Simulation summary

| formula | system | theory | remark | result |
|---|---|---|---|---|
| the reaction AlH2(N(CH3)2)* → AlH2* + N(CH3)2* on Al-terminated γ-TiAl(110) | - | rev-vdW-DF2 | this method missed its lab check | activation barrier from the adsorbed reactant 0.84 eV; energy of the transition state relative to the gas-phase reactant -1.43 eV |
| splitting of CH3NH* into CH3* + NH* on the mixed aluminum/iridium-terminated IrAl(110) surface | - | r2SCAN+rVV10//rev-vdW-DF2 | the same calculation in rev-vdW-DF2 missed its lab check; a lower path, on which other bonds change too, may exist | activation barrier from the adsorbed reactant 2.06 eV |
| *AlClI → *AlCl + *I on Al3Ta(110) (Al-terminated) | - | RPBE//rev-vdW-DF2 | - | activation barrier from the adsorbed reactant 0.47 eV |
| reaction Cu(hfac)2* → Cu(CF3C(O)CC(CF3)O)(hfac)* + H* on Al-terminated θ-CuAl2(001) | hfac: hexafluoroacetylacetonate | r2SCAN+rVV10//rev-vdW-DF2 | the same calculation in rev-vdW-DF2 missed its lab check; the surface itself rearranges; it probably has a faster way to split | activation barrier from the adsorbed reactant 2.59 eV; energy of the transition state relative to the gas-phase reactant -3.91 eV |
| SiF3I* dissociation to SiF3* + I* on Si-terminated PtSi(011) (cell axes ordered b < a < c) | - | RPBE//rev-vdW-DF2 | the reactant is unbound in this method, so this means little | activation barrier from the adsorbed reactant 0.50 eV |
| reaction Mo(N(CH3)2)4* → Mo(CH3NCH2)(N(CH3)2)3* + H* on Mo/N-terminated β-Mo2N(001) | - | rev-vdW-DF2 | this method missed its lab check | activation barrier from the adsorbed reactant 0.60 eV; energy of the transition state relative to the gas-phase reactant -3.42 eV |
| H2O* → OH* + H* on Cp-precovered Mo(110) (2.3 Cp/nm²) | slab area 1.75 × 10⁻¹⁴ cm² per cell | RPBE//rev-vdW-DF2 | - | activation barrier from the adsorbed reactant 0.45 eV; reverse activation barrier from the separately adsorbed products 1.58 eV |
| bond scission of adsorbed Co(CO)3(NO) that gives Co(CO)2(NO)* and CO* on the Si-terminated (111) surface of CoSi2 | - | r2SCAN+rVV10//rev-vdW-DF2 | the same calculation in rev-vdW-DF2 missed its lab check; the saddle is mainly another motion than the bond's breaking; a reactant or product has no intact minimum | activation barrier from the adsorbed reactant 0.56 eV; energy of the transition state relative to the gas-phase reactant 0.09 eV |
| the reaction CH2C(C)O* → CHC(C)O* + H* on Rh(211) | - | optB88-vdW//rev-vdW-DF2 | the same calculation in rev-vdW-DF2 missed its lab check | activation barrier from the adsorbed reactant 0.81 eV |
| the reaction BHOCH(CH2N(CH3)2)(CH3)* → BOCH(CH2N(CH3)2)(CH3)* + H* on Cu(111) | - | RPBE//rev-vdW-DF2 | - | activation barrier from the adsorbed reactant 0.38 eV |
| the reaction Ru(C6H6)(chd)* → Ru(cyclo[CCHCHCHCHCH])(chd)* + H* on Ru(0001) precovered with 1.3 chd per nm² | 1.59 nm² cell, chd: 1,3-cyclohexadiene | r2SCAN+rVV10//rev-vdW-DF2 | the same calculation in rev-vdW-DF2 missed its lab check on clean surfaces' barriers; the search may have missed a lower arrangement of the layer | activation barrier from the adsorbed reactant 0.68 eV; energy of the transition state less that on the clean surface, both relative to the gas 0.58 eV |
| surface reaction CH2CH_ads → CH2C_ads + H_ads on single-crystal Pt(111) | - | optB88-vdW//rev-vdW-DF2 | the same calculation in rev-vdW-DF2 missed its lab check | activation barrier from the adsorbed reactant 0.60 eV |
| the reaction CHC* → CH* + C* on Al/Sc-terminated Al3Sc(111) | - | rev-vdW-DF2 | this method missed its lab check | activation barrier from the adsorbed reactant 1.13 eV |
| reaction Nb(CO)* → Nb* + CO* on Si-terminated NbSi2(10-12) | - | rev-vdW-DF2 | this method missed its lab check; the surface itself rearranges | activation barrier from the adsorbed reactant 0.82 eV |
| dissociation of Al(N(CH3)2)2Cl* into Al(N(CH3)2)2* and Cl* on Al/Ni-terminated NiAl(110) | - | optB88-vdW//rev-vdW-DF2 | the same calculation in rev-vdW-DF2 missed its lab check; the saddle has no imaginary mode on a rigid slab | activation barrier from the adsorbed reactant 0.90 eV; energy of the transition state relative to the gas-phase reactant -1.88 eV |
| reaction CHCCH* → CHC* + CH* on Si-terminated IrSi(011) (axes b < a < c) | - | rev-vdW-DF2 | this method missed its lab check | activation barrier from the adsorbed reactant 1.97 eV |
| SiCl3I(ads) → SiCl2I(ads) + Cl(ads) on NiSi(111) with mixed Ni/Si termination | - | rev-vdW-DF2 | this method missed its lab check | activation barrier from the adsorbed reactant 0.67 eV; energy of the transition state relative to the gas-phase reactant 0.10 eV |
| MoCl* dissociation into Mo* and Cl* on the Si-terminated (10-11) surface of hexagonal MoSi2 | - | rev-vdW-DF2 | this method missed its lab check | activation barrier from the adsorbed reactant 1.31 eV |
| reaction SiClCH2CHCH2(a) → SiCH2CHCH2(a) + Cl(a) on RhSi(011) in the MnP structure with Si termination (axes b < a < c) | - | r2SCAN+rVV10//rev-vdW-DF2 | the same calculation in rev-vdW-DF2 missed its lab check | activation barrier from the adsorbed reactant 0.34 eV |
| reaction chain-C6* → 2 CCC* on Co/Si-terminated CoSi(100) | chain-C6: a chain of bare carbon atoms | RPBE//rev-vdW-DF2 | the barrier may be far too high, as the path may not begin at the reactant's lowest pose | activation barrier from the adsorbed reactant 2.07 eV |
| the reaction SiBrI3* → SiI3* + Br* on Si-terminated TaSi2(10-12) | - | RPBE//rev-vdW-DF2 | further bonds break past the saddle; the reactant is unbound in this method, so this means little | activation barrier from the adsorbed reactant 0.07 eV |
| surface reaction CH2N_ads → HCN_ads + H_ads on single-crystal W(110) | - | rev-vdW-DF2 | this method missed its lab check | activation barrier from the adsorbed reactant 0.38 eV |
| HCl* → Cl* + H* on Co(0001) | - | RPBE//rev-vdW-DF2 | the path may rise further; only an estimate, as no saddle converged; the reactant is unbound in this method, so this means little | activation barrier from the adsorbed reactant 0.21 eV |
| dissociation of adsorbed CH3O into adsorbed HCHO and adsorbed H on the Ru/Si-terminated (110) surface of CsCl-type RuSi | - | r2SCAN+rVV10//rev-vdW-DF2 | the same calculation in rev-vdW-DF2 missed its lab check | activation barrier from the adsorbed reactant 1.10 eV |